Calculated properties

Formula & Space group & System & Theory & Result \\
\hline
Li$_2$MgIn & Fm$\bar{3}$m & Cu$_{\mathrm{Li}}$, 1 of 16 replaced & r2SCAN-L & average DOS within approximately ±0.4 eV of the Fermi level 0.286 states/eV per atom \\
FePt3 & P4/mmm & Pd substituting for Pt (site 1 of 2), 1 in 24 & DFT-PBEsol & average DOS within approximately ±0.4 eV of the Fermi level 0.930 states/eV per atom; total magnetization of the cell 0.000 μB; largest atomic spin magnetic moment 3.308 μB \\
FeB-type YCu & Pnma & Cu$_{\mathrm{i}}$[0], 32 atoms/cell & DFT-PBEsol & average DOS within approximately ±0.4 eV of the Fermi level 0.785 states/eV per atom \\
Nb$_4$N$_5$ & I4/m & Na$_{\mathrm{Nb}}$, 1 of 16 replaced & DFT-PBEsol & average DOS within approximately ±0.4 eV of the Fermi level 0.217 states/eV per atom \\